compound  symmetry  case  functional  result
Si  -  Pd$_{Si}$  r2SCAN  d$_{min}$(Pd–Si), q = 0 2.32 angstrom; magnitude of the Pd displacement from its lattice site for defect charge 0 0.24 angstrom
GeSi$_{3}$  P-4m2  Pd$_{Si}$, ordered alloy, 1c site with 4 Si nearest neighbors at an average distance of 2.36 Å  r2SCAN  d$_{min}$(Pd–Si), q = -1 2.32 angstrom; magnitude of the Pd displacement from its lattice site for defect charge -1 0.18 angstrom